Calculated properties

the gas-phase abstraction Co(tmeda)Cl2 + SiH3 → Co(tmeda)Cl + SiH3Cl (tmeda: tetramethylethylenediamine) was studied in transition-state theory with Eckart tunneling on r2SCAN-D4//ωB97X-D3(BJ) (remark: not checked against measurements; in ωB97M-V at 300 °C it's limited by collisions, so only an upper bound; overstated, as the saddle lies below the reactants), where its log10 k at 100 °C (high-pressure limit, k in cm³ molecule⁻¹ s⁻¹) equals -9.4, its log10 k at 200 °C (high-pressure limit, k in cm³ molecule⁻¹ s⁻¹) equals -9.3, its log10 k at 300 °C (high-pressure limit, k in cm³ molecule⁻¹ s⁻¹) equals -9.3 and its log10 k at 400 °C (high-pressure limit, k in cm³ molecule⁻¹ s⁻¹) equals -9.3. Within r2SCAN + SOC + Boltzmann transport with a constant mean free path, CaCu5-type Cu5Y (P6/mmm) (r2SCAN lattice parameters and atomic positions) (remark: the same calculation in r2SCAN missed its lab check; so anisotropic that a polycrystal's value can lie far from the mean) is found to have an ordinary RH at 295 K (H ∥ a, low-field limit, negative if electron-like) of -0.814 ×10⁻¹⁰ m³/C, a low-field ordinary RH (295 K, H ∥ c) of -3.43 ×10⁻¹⁰ m³/C and a direction-averaged ordinary low-field Hall coefficient RH at 295 K (negative for electrons) of -1.69 ×10⁻¹⁰ m³/C. Within RPBE//r2SCAN+rVV10, the reaction H2O(g) → O(surface) + H2(g) on initially bare TiN(100), after adsorbing 5.6 O per nm² (0.71 nm² cell) (remark: not checked against measurements; a rebuilt layer, which a real surface needn't reach) is found to have a mean ΔE_rxn from zero up to this coverage of -0.57 eV. solid CH3BCl5NSi (SMILES CN(B(Cl)Cl)[Si](Cl)(Cl)Cl) (molecular solid, P21/m, 2 f.u. per primitive cell) was studied in rev-vdW-DF2 (remark: this method missed its lab check on differences between like compounds; this functional's sublimation energies depend on the pseudopotentials), where its static energy of sublimation ΔE_sub, phonons and molecular vibrations excluded equals 82.9 kJ mol⁻¹, its ΔH_sub(298 K) equals 78.1 kJ mol⁻¹, its energy required to separate the crystal into isolated molecules frozen at their crystal geometry equals 84.8 kJ mol⁻¹ and its monomer relaxation energy E(optimized) − E(crystal geometry) equals -2.0 kJ mol⁻¹. Within LAK on r2SCAN geometries, an O atom (bonded to 1 In, 1 Ga and 2 Zn; 3.02 Å from the defect) at an O vacancy holding one H (charge +1; as H on metal; the missing O was bonded to 3 In; nearest metals In at 2.0 Å, In at 2.1 Å, In at 2.3 Å, Zn at 3.1 Å and In at 3.1 Å) in non-crystalline InGaZnO4 (remark: such values missed their lab check; a learned potential made the glass) is found to have an oxygen-17 quadrupolar coupling C_Q of -1.64 MHz. Within r2SCAN+rVV10, an unsupported ultrathin film of rutile-phase GeO2 (P42/mnm) consisting of 7 cation planes parallel to (101) (unpassivated) (remark: the same calculation in HSE06 missed its lab check; the k-mesh can miss a band edge) is found to have an ionization energy from the bulk VBM averaged over both surfaces of 7.75 eV. gaseous IrF5 (name: iridium pentafluoride) was studied in binary-encounter-Bethe (BEB) theory on Hartree-Fock orbitals with an ωB97M-V threshold (remark: not checked against measurements; its ionization threshold is unsure; Hartree-Fock's electronic state may differ from DFT's), where its total electron ionization (EI) cross-section maximum equals 8.30 Å² and its position of the maximum in the electron ionisation cross-section equals 126 eV. Within r²SCAN, a Zn atom (bonded to 4 O at 1.92 to 2.09 Å) in amorphous mixed oxide of indium, gallium and zinc in the atomic proportions 1:1:2 (defect-free, melt-quenched sample 5) (remark: such values missed their lab check; a learned potential made the glass; the sign means little, as η is near 1) is found to have a ⁶⁷Zn quadrupole coupling C_Q (eQV_zz/h) of -14.1 MHz and a η (EFG) of 0.93. Within ωB97M-V//ωB97X-D3(BJ), the gas-phase ion-pair formation e⁻ + c-C4H2F6 → C4H2F5⁺ (SMILES F[C]1CC(F)(F)C1(F)F) + F⁻ + e⁻ (parent molecule: 1,1,2,2,3,3-hexafluorocyclobutane) (remark: not checked against measurements) is found to have a thermochemical onset at 0 K of 10.56 eV. Antisite disorder in PdAl (P213) (long-range order parameter 0.00, where 1 is ordered and 0 random) was studied in PBEsol (remark: the lattice partly rebuilt itself on relaxing; a cell changed shape, which a film might not allow), where its g(EF), electronic density of states per atom at the Fermi level equals 0.30 states/(eV atom) and its E − E_perfect per atom equals 0.242 eV/atom. Within ωB97M-V//r2SCAN+rVV10, the ligand transfer F* + SiCl4 → Cl* + SiFCl3, which hands Cl to a top Al atom (originally bonded to 6 F; already with 2 Cl in place of as many F) on six-coordinate site of α-AlF3(01-12) (1.92 nm² surface cell) (remark: not checked against measurements) is found to have an adsorption energy before reaction (negative if bound) of -0.67 eV. A phosphorus substitutional on oxygen in monoclinic HfO2 (P2_1/c) (3-coordinate O site, mean O–Hf bond length 2.08 Å, spin-only moments 1 μB (charge 0) and 0 μB (charge -1)) was studied in DD-r2SCAN (remark: one charge is never the lowest (negative U); the host also self-traps holes; such values missed their lab check), where its Eem for hole capture at q = -1 (vertical, if radiative) equals 2.80 eV and its E_abs for hole photoemission to the valence band from q = 0 (vertical) equals 4.74 eV. wurtzite GaN with Ca on 16.7% of the cation sites and Zr on 16.7% of the cation sites (stress-free, one quasi-random Ga32Ca8Zr8N48 cell) was studied in HSE06 (remark: not checked against measurements), where its c-axis longitudinal acoustic velocity with piezoelectric stiffening equals 6.63 km/s. An interstitial hydrogen atom in Si2N2O (Cmc2_1) (total magnetic moment 0 μB for q = +1 and 1 μB for q = 0) was studied in DD-r2SCAN (remark: a lower electronic state was found; one charge is never the lowest (negative U); one vibration describes it poorly; from an extrapolated curve; such values missed their lab check), where its Huang-Rhys parameter for charge state 0, from the relaxed geometry of charge state +1 equals 53. Within transition-state theory on r2SCAN+rVV10, the reaction Ru(EtCp)2 → C14H17Ru* + H* (by C-H scission; Ru(EtCp)2 = bis(ethylcyclopentadienyl)ruthenium) at a full inhibitor layer of 1,2-ethanedithiol (bound by ethanedithiol → C2H5S2* + ½ H2; 3.2 per nm²), less one molecule per cell, on bare Ru(0001) slab (1.57 nm² periodic slab, gas held at 10 Pa) (remark: not checked against measurements; with estimated vibrations) is found to have an activation energy of the reaction from the adsorbed state, from the local Arrhenius slope at 250 °C of 0.22 eV, a log10 of the prefactor of the reaction from the adsorbed state in s⁻¹ at 250 °C of 12.8, a base-10 logarithm of the unimolecular rate constant from the adsorbed state in s⁻¹ at 250 °C of 10.7, a log10 of the rate constant of the reverse reaction in s⁻¹ at 250 °C of 5.7 and a log10 of the reaction probability at 250 °C of 0.0. antipolar orthorhombic (Pbca) Hf0.5Zr0.5O2 doped with 6.25 cat.% Sc, charge-compensated by oxygen vacancies on 1.56% of the O sites (coherent with the (111) plane of the polar phase at -3% biaxial strain, in its own most stable orientation, one SQS supercell (Hf15Zr15Sc2O63)) was studied in PBEsol (remark: not checked against measurements), where its shortest edge length of the pseudo-cubic unit cell equals 4.964 Å, its second-longest pseudocubic lattice parameter equals 5.016 Å and its longest pseudocubic lattice constant equals 5.166 Å. An O atom (bonded to 3 Ga at 1.80 to 2.14 Å) (the lower in coupling of 2 such) in non-crystalline Ga2O3 (defect-free, melt-quenched sample 4) was studied in r2SCAN with semicore states (remark: such values missed their lab check; a learned potential made the glass), where its oxygen-17 quadrupolar coupling C_Q equals 5.00 MHz. Within RPBE ΔSCF on r2SCAN+rVV10 geometries, an N atom (in C11H22HfN3; bonded to 2 C and Hf; one of 2 alike) of reacted HfCp(NMe2)3 (split into C11H22HfN3 (on Al and Ru) and H (on Ru)) on clean RuAl(110) surface (adsorbed at an areal density of 1.00/nm²) (remark: its lab check passed, but had no case like this; other products may be lower; the hole is probably overscreened in this small cell) is found to have an EB(N 1s) (EF = 0, calibrated to one experimental line) of 397.86 eV. the gas-phase dissociative electron attachment e⁻ + RuO(OH) → RuO⁻ + OH was studied in PBE0-D3(BJ)//ωB97X-D3(BJ) (remark: not checked against measurements; a ground state's spin is unsure), where its thermochemical onset at 0 K equals 2.36 eV. Within PBEsol ΔSCF on r2SCAN+rVV10 geometries, a surface Si atom (bonded to F and 3 O; 1.4 Å below the surface's top heavy atom; one of 4 alike) of SiO2(101) (α-cristobalite, 4.9 F nm⁻²) (remark: its lab check passed, but had no case like this) is found to have a Si 2p3/2 binding energy (referenced to the vacuum level, calibrated to one measured line) of 109.74 eV and a silicon 2p3/2 core-electron binding energy shift (ΔCEBE) from the same level in the substrate of 0.23 eV. the thermal decomposition of gaseous Ni(PF3)4 to solid nickel and 4 PF3(g) was studied in ωB97M(2) with measured sublimation enthalpies (remark: the same calculation in ωB97M-V missed its lab check), where its reaction enthalpy ΔH at T = 298 K equals 3.74 eV. Within HISS, a silicon dangling bond back-bonded to three silicon atoms near the interface of SiO2 with Si(001) (depth in Si = 0.8 Å, relative to interface 2) (remark: one site in one model; the same calculation in HSE06 failed its lab check) is found to have an effective Hubbard correlation energy U of the defect at charge 0 of 1.18 eV. Within r²SCAN, a Ga atom (neighbours O at 1.82, 1.87 and 1.88 Å; nearest metal Zn at 2.85 Å; 1.79 Å from the defect) with the most spin in its sphere at an O vacancy (charge +1; the missing O was bonded to 1 Ga and 2 Zn; nearest metals Zn at 1.4 Å, Ga at 1.8 Å, Zn at 3.0 Å, Zn at 3.3 Å and Ga at 3.4 Å) in amorphous Ga-Zn oxide (Ga:Zn = 1:2) (remark: a learned potential made the glass; this form is never the stable one in HSE06) is found to have an integrated s spin density within the atom's PAW sphere of 0.098 electrons, a p-projected spin density integrated over the atomic PAW sphere of 0.111 electrons and a local d spin magnetization in the PAW sphere of 0.004 electrons. Pt on Hf's site in HfZrO4 (Pc) (an ordered alloy, in its lowest form at each charge) was studied in r²SCAN (remark: not checked against measurements), where its Ω_rel at q = 0 equals 2.0 Å^3, its slope of the defect formation energy versus biaxial strain in the (001) plane (tensile positive) for charge state 0 equals -28 meV/% and its strain derivative of the defect formation energy under uniaxial tension along [100], charge state 0 equals -38 meV/%. An interstitial chlorine atom in Al7ScN8 (Cm) (ordered alloy) was studied in HSE06, where its d_min(Cl–N), q = +1 equals 1.69 Å, its d_min(Cl–N), q = 0 equals 2.06 Å and its d_min(Cl–Al), q = -1 equals 2.11 Å. Within transition-state theory on optB88-vdW//r2SCAN+rVV10, the reaction CH3O3S* + H2O → MeSO3H + OH* at a full inhibitor layer of methanesulfonic acid (bound by MeSO3H → CH3SO3* + ½ H2; 5.4 per nm²) on bare Cu(111) (1.48 nm² cell, gas at 10 Pa) (remark: r2SCAN+rVV10 missed its lab check on layers' densities and losses; other bonds change too) is found to have a log10 of the rate constant of the reverse reaction in s⁻¹ at 250 °C of 8.7, an Arrhenius-form activation energy for release of the gaseous product from the surface at 250 °C of 1.06 eV, a decadic logarithm of the rate constant for release of the gaseous product from the surface in s⁻¹ at 250 °C of 7.6 and a log10 of the reaction probability at 250 °C of -7.3. Within r2SCAN+rVV10, the reaction Si-C + H2 → Si-H + H-C of one molecule with one Si-C bond in a-SiCN:H with 39 at.% H (modeled as Si36N22C28H54) (at one 1.89 Å bond picked for a low product, with the attacked Si bonded to 1 H, 1 N and 2 C, and the leaving C to 1 H and 3 Si at angles of 90°, 110° and 146° to the bond, with the molecule beside it, before it reacts) (remark: the glass is a bond-switching model) is found to have a Si···C separation of the attacked centre and the leaving atom of 1.89 Å, a d(Si–H) between the attacked atom and the attacking atom from the molecule of 4.25 Å, a H(attacking)–H(transferred) distance of 0.75 Å and a d(C_leaving–H_transferred) of 3.56 Å. Within r2SCAN+rVV10, TiO2:Be (rutile, 1 Be_Ti + 1 V_O in 8 f.u.) (most stable of the configurations tested, unstressed P1 structure, axes as in ideal rutile with a ≤ b) (remark: not checked against measurements; from finite fields, so perhaps 2-3% low) is found to have an ion-clamped dielectric constant in the a direction of 5.25, an optical dielectric constant along the b axis of 5.22 and a high-frequency dielectric constant along c of 5.98. the vapor-phase conversion of MoO2Cl2 and Si2H6 into MoH(O)2Cl and SiH3SiH2Cl by exchange of ligands was studied in r2SCAN-D4//ωB97X-D3(BJ) (remark: not checked against measurements), where its reaction enthalpy ΔHr (298 K) equals 54.4 kJ mol⁻¹. SiH3(NMe2) adsorbed on Ge(100)-(2×1), with one Cl on each dimer atom (molecularly adsorbed at 0.78 per nm²) was studied in r2SCAN+rVV10 (remark: not checked against measurements; at best metastable, as a reacted form is lower in r2SCAN+rVV10), where its adsorption energy (negative if bound) equals -0.33 eV. Within HSE06 on r2SCAN geometries, an O atom (bonded to 1 In and 2 Ga; 2.35 Å from the defect) at interstitial H (charge +1; as a hydroxyl; nearest metals Zn at 2.4 Å, In at 2.4 Å, Zn at 2.5 Å, Zn at 2.7 Å and Zn at 2.7 Å) in amorphous mixed oxide of indium, gallium and zinc in the atomic proportions 1:3:2 (remark: such values missed their lab check; a learned potential made the glass) is found to have an oxygen-17 quadrupolar coupling C_Q of 5.57 MHz. the 180° domain wall on the (10-10) plane in wurtzite Zn0.750Cd0.250O (zigzag inversion domain boundary (IDB*), single random configuration of 216 sites) was studied in r2SCAN on r2SCAN+rVV10 geometries (remark: not checked against measurements), where its domain wall energy equals 136 mJ/m² and its average barrier to domain-wall displacement by one step with the wall constrained to stay planar equals 214 mJ/m².